Q: What does PBEsol, Reuss's bound at 300 K give for sodalite-type B3C3Sr?
A: The PBEsol Reuss bulk modulus K_R at 300 K is 225.9 GPa.

Task: estimate the PBEsol, Reuss's bound at 300 K result for B6Co7Gd3Ni2 [Cmmm, orthorhombic].
Answer: PBEsol Reuss bulk modulus K_R at 300 K 210.2 GPa